First-principles data

With r2SCAN, we obtain for ZrTiN2 [Cm] a theoretical density of 6.404 g/cm3, a mean nearest-neighbour distance of 2.161 angstrom, an a of 10.83 angstrom, a b-axis lattice constant of 6.274 angstrom, a c of 5.409 angstrom and an angle between the a and c axes of the conventional cell of 109.4 degrees. With r2SCAN, we obtain for Au3AgIn3Bi2 [C2221] a theoretical density of 10.74 g/cm3, a mean nearest-neighbour distance of 2.836 angstrom, an a of 6.791 angstrom, a b-axis lattice constant of 19.73 angstrom and a c of 6.744 angstrom. Calculations on Pd2TiZrSi2 [P-4m2] with HSE06 yield a theoretical density of 6.461 g/cm3, a mean nearest-neighbour distance of 2.559 angstrom, an a of 4.202 angstrom, a c of 5.940 angstrom and an average of the 8 shortest interatomic distances from the Pd site of 2.574 angstrom. With HSE06, we obtain for BiAgNa2S4 [I-4] a theoretical density of 3.636 g/cm3, a mean nearest-neighbour distance of 2.548 angstrom, an a of 6.337 angstrom and an average of the 4 shortest interatomic distances from the Bi site of 2.448 angstrom. With HSE06, we obtain for YLaCs2O4 [P2/m] a theoretical density of 5.864 g/cm3, a mean nearest-neighbour distance of 2.538 angstrom, an a of 6.312 angstrom, a b-axis lattice constant of 3.643 angstrom, a c of 7.184 angstrom and an angle between the a and c axes of the conventional cell of 107.1 degrees. With r2SCAN, we obtain for AlCoGe [I-4m2] a theoretical density of 6.117 g/cm3 and a mean nearest-neighbour distance of 2.409 angstrom. Calculations on Co2ZrEr [Fm-3m] ((110) in-plane biaxial strain of -3%) with PBEsol yield a theoretical density of 9.956 g/cm3, a mean nearest-neighbour distance of 2.673 angstrom, a d_min(Co–first shell) of 2.669 angstrom, a maximum first-shell Co–neighbour separation r_max of 2.798 angstrom and a perpendicular strain ε_⊥ along the (110) normal of 2.951 %. With r2SCAN, we obtain for CuAgCdPbSe2Te2 [P1] a theoretical density of 6.283 g/cm3, a mean nearest-neighbour distance of 2.550 angstrom, an a of 6.266 angstrom, a b-axis lattice constant of 6.266 angstrom, a c of 7.492 angstrom and an average of the 4 shortest interatomic distances from the Pb site of 2.827 angstrom. With r2SCAN, we obtain for Ni4Hf3 [I4/mmm] a theoretical density of 12.08 g/cm3, a mean nearest-neighbour distance of 2.617 angstrom, an a of 3.251 angstrom, a c of 20.03 angstrom and an average distance from the Hf site to the atoms in its nearest-neighbour shell of 2.911 angstrom. Calculations on Ga2Mn2RhIrHf2 [P-4m2] with r2SCAN yield a theoretical density of 11.85 g/cm3, a mean nearest-neighbour distance of 2.734 angstrom, an a of 4.470 angstrom, a c of 6.322 angstrom and an average of the 8 shortest interatomic distances from the Mn site of 2.738 angstrom. With PBEsol, we obtain for AlNiCoTi [P4_222] a theoretical density of 6.528 g/cm3, a mean nearest-neighbour distance of 2.477 angstrom, an a of 5.765 angstrom and a c of 5.892 angstrom. With r2SCAN, we obtain for ZrTaBSn [P3m1] a theoretical density of 9.419 g/cm3, a mean nearest-neighbour distance of 2.483 angstrom, an a of 3.377 angstrom, a c of 28.68 angstrom and an average of the 6 shortest interatomic distances from the B site of 2.312 angstrom. Calculations on Sc6TaO12 [R-3] with PBEsol yield a theoretical density of 4.959 g/cm3, a mean nearest-neighbour distance of 2.022 angstrom, an a of 9.254 angstrom, a c of 8.704 angstrom and an average of the 7 shortest interatomic distances from the Sc site of 2.194 angstrom. With r2SCAN, we obtain for B5P2NSb2 [R3m] a theoretical density of 4.698 g/cm3, a mean nearest-neighbour distance of 1.915 angstrom, an a of 3.345 angstrom, a c of 40.87 angstrom and an average of the 4 shortest interatomic distances from the N site of 1.878 angstrom. With r2SCAN, we obtain for Sc4YN5 [I4/m] a theoretical density of 4.634 g/cm3, a mean nearest-neighbour distance of 2.230 angstrom, an a of 7.258 angstrom, a c of 4.609 angstrom and an average of the 6 shortest interatomic distances from the Y site of 2.344 angstrom. Calculations on HfCrCN [Imma] with r2SCAN yield a theoretical density of 9.847 g/cm3 and a mean nearest-neighbour distance of 2.160 angstrom. With PBEsol, we obtain for Ge2CdBi2 [I4/mmm] a theoretical density of 9.032 g/cm3, a mean nearest-neighbour distance of 2.982 angstrom, an a of 3.776 angstrom, a c of 17.43 angstrom and an average of the 4 shortest interatomic distances from the Ge site of 2.670 angstrom. Calculations on CuLiSO4 [I-4] with PBEsol yield a theoretical density of 3.283 g/cm3, a mean nearest-neighbour distance of 1.642 angstrom, an a of 4.733 angstrom, a c of 7.520 angstrom and an average of the 4 shortest interatomic distances from the Cu site of 2.067 angstrom. With r2SCAN, we obtain for MoZnF6 [P4/mmm] (ordered P4/mmm structure with 33% unlike-atom pairs) a theoretical density of 3.538 g/cm3 and a mean nearest-neighbour distance of 1.949 angstrom. With HSE06, we obtain for IrNbSi [F-43m] a theoretical density of 10.15 g/cm3, a mean nearest-neighbour distance of 2.553 angstrom, an a of 5.895 angstrom and an average of the 4 shortest interatomic distances from the Si site of 2.553 angstrom. With HSE06, we obtain for BiCs3As6Se12 [P-3] a theoretical density of 4.330 g/cm3, a mean nearest-neighbour distance of 2.595 angstrom, an a of 10.07 angstrom, a c of 8.759 angstrom and an average distance from the Cs site to the atoms in its nearest-neighbour shell of 3.998 angstrom. With r2SCAN, we obtain for ordered SrMg0.25Zn0.75 [Cmmm] a theoretical density of 3.842 g/cm3 and a mean nearest-neighbour distance of 3.386 angstrom. Calculations on NiCoIrSi6 [Imm2] with r2SCAN yield a theoretical density of 6.540 g/cm3, a mean nearest-neighbour distance of 2.319 angstrom, an a of 3.825 angstrom, a b-axis lattice constant of 5.525 angstrom, a c of 11.50 angstrom and an average of the 8 shortest interatomic distances from the Ir site of 2.442 angstrom. Calculations on TaNO2F6 [C2/m] with r²SCAN+D3(BJ) yield a theoretical density of 4.261 g/cm3, a mean nearest-neighbour distance of 1.677 angstrom and an average of the 6 shortest interatomic distances from the Ta site of 1.912 angstrom. With r2SCAN, we obtain for Zn2Li9 [C2/m] a theoretical density of 1.675 g/cm3, a mean nearest-neighbour distance of 2.789 angstrom, an a of 14.71 angstrom, a b-axis lattice constant of 4.200 angstrom, a c of 6.445 angstrom and an angle between the a and c axes of the conventional cell of 105.9 degrees. With r2SCAN, we obtain for ScGaBr6 [Fm-3m] a theoretical density of 3.555 g/cm3, a mean nearest-neighbour distance of 2.547 angstrom, an a of 10.35 angstrom and an average of the 6 shortest interatomic distances from the Sc site of 2.644 angstrom. With rev-vdW-DF2, we obtain for NbSnVS6 [R3] a theoretical density of 4.075 g/cm3, a mean nearest-neighbour distance of 2.374 angstrom, an a of 6.183 angstrom, a c of 16.80 angstrom and an average of the 6 shortest interatomic distances from the Sn site of 2.636 angstrom. With r2SCAN, we obtain for IrRu4Ni3 [P2/m] a theoretical density of 12.68 g/cm3, a mean nearest-neighbour distance of 2.585 angstrom, an a of 4.488 angstrom, a b-axis lattice constant of 2.638 angstrom, a c of 8.663 angstrom and an angle between the a and c axes of the conventional cell of 99.30 degrees. Calculations on ScGaO3 [Pmn21] with HSE06 yield a theoretical density of 4.680 g/cm3, a mean nearest-neighbour distance of 1.945 angstrom, an a of 2.893 angstrom, a b-axis lattice constant of 5.622 angstrom, a c of 14.20 angstrom and an average distance from the Ga site to the atoms in its nearest-neighbour shell of 2.277 angstrom. With r2SCAN, we obtain for MgTa4C2As [P-6m2] a theoretical density of 11.72 g/cm3, a mean nearest-neighbour distance of 2.357 angstrom, an a of 3.230 angstrom, a c of 13.29 angstrom and an average of the 12 shortest interatomic distances from the Mg site of 3.164 angstrom. Calculations on Hf2V2S5Se3 [Pm] with rev-vdW-DF2 yield a theoretical density of 5.769 g/cm3, a mean nearest-neighbour distance of 2.451 angstrom, an a of 6.038 angstrom, a b-axis lattice constant of 3.470 angstrom, a c of 11.76 angstrom and an angle between the a and c axes of the conventional cell of 90.34 degrees. Calculations on RhFeTaTi [F-43m] with r2SCAN yield a theoretical density of 10.89 g/cm3, a mean nearest-neighbour distance of 2.677 angstrom, an a of 6.182 angstrom and an average of the 8 shortest interatomic distances from the Rh site of 2.677 angstrom.